First-principles data

A vacancy–hydrogen defect pair (V<sub>Si</sub>–H<sub>i</sub>) in c-silicon (charge 0, spin 1/2, about Cs symmetry, nucleus: Si with 4 Si at 2.35 to 2.36 Å, 3.81 Å from the atom with the most spin, mean of 2 alike) was studied in DD-PBE0 on HSE06 geometries, where its net spin on the atom (in its Voronoi cell) equals 0.038 electrons.